Computed values

surface reaction HCOOH_ads → COOH_ads + H_ads on Mo(110) with 10.7 × 10¹⁴ cm⁻² of preadsorbed O, supercell area of 1.12 nm²; r2SCAN+rVV10//rev-vdW-DF2 (remark: the same calculation in rev-vdW-DF2 missed its lab check on clean surfaces' barriers; the layer has a lower arrangement that the search missed; the barrier may be far too high, as the path may not begin at the reactant's lowest pose; counts from the reactant's rearranged layer; the top may be too high, as its layer is in a higher form than the reactant's; any barrier to entering the layer is left out); transition-state energy referenced to the vapor-phase reactant -0.62 eV
an isolated pair of neutral Fe and W atoms, lowest electronic state found; scalar-relativistic r2SCAN; energy gap between the two lowest electronic configurations found at 1.4 Å 0.14 eV; energy gap between the two lowest electronic configurations found at 1.5 Å 0.16 eV; energy gap between the two lowest electronic configurations found at 1.6 Å 0.18 eV; energy gap between the two lowest electronic configurations found at 1.8 Å 0.33 eV; energy gap between the two lowest electronic configurations found at 2 Å 0.51 eV
gas-phase reaction Ru(acac)2(CO)2 → Ru(acac)2(CO) + CO, acac: acetylacetonate; ωB97M-V//PBE0-D3(BJ) (remark: this method missed its lab check); ΔH_298K of reaction 156.4 kJ/mol
Al₃Sc (space group Pm3̄m, No. 221), N atoms randomly occupying interstitial sites, concentration of 12.0 per 100 host sites, no thermal vibrations, isotropic average; r2SCAN + Kubo-Greenwood on PBEsol geometries (remark: not checked against measurements); residual resistivity ρ_0 106 μΩ-cm; specific residual resistivity of the defects ρ_0/c 8.8 μΩ cm per % of sites
a-SiO₂ (4.1 OH/nm²), reaction CCTBA → Co2(CO)5(C6H10)* + CO (CCTBA = dicobalt hexacarbonyl tert-butylacetylene), surface cell area 1.45 nm²; HSE06-D3(BJ)//r2SCAN+rVV10 (remark: r2SCAN+rVV10 missed its lab check on barriers; a lower path may exist; its electronic state is in doubt; one patch of a glass that a learned potential made; the saddle may be that of another motion; the slab has a lower form); reaction barrier from the adsorbed state 1.60 eV; E_TS − E(separated reactants) 0.44 eV
pseudomorphic Ag film on Pd(100); RPBE (remark: the same calculation in r2SCAN+rVV10 missed its lab check on wetting; the slab's magnetism may be an artefact); formation energy per atom of monolayer 3 relative to the unstrained bulk metal 0.03 eV
CH₃(ads) → CH₂(ads) + H(ads) on ε-TaN(101̄1) (N termination); harmonic transition-state theory on rev-vdW-DF2 (remark: this method missed its lab check on barriers); log10 of the forward rate coefficient in s⁻¹ at 200 °C 7.3; log10 of the forward rate coefficient in s⁻¹ at 300 °C 8.1; log10 of the forward rate coefficient in s⁻¹ at 400 °C 8.7; log10 of the reverse rate coefficient in s⁻¹ per surface site at 300 °C, for unit coverages of the reacting species 2.4
Ge(100)-(2×1):H with one H per dimer atom, SnCl4 adsorbed, surface cell area 1.28 nm²; optB88-vdW//r2SCAN+rVV10 (remark: not checked against measurements); molecular adsorption energy, E(surface + molecule) − E(surface) − E(molecule) -0.53 eV